Computed values

Crystal  Symmetry  Functional  Remark  Energy relative to the composition-weighted average of Cd<sub>3</sub>ZnTe<sub>4</sub> and Mg<sub>3</sub>ZnTe<sub>4</sub> in their Cm forms [meV atom⁻¹]
ordered Mg<sub>0.25</sub>Cd<sub>0.5</sub>Zn<sub>0.25</sub>Te  Cm  r²SCAN  doubtful: it includes the strain energy of another functional's geometry  0.269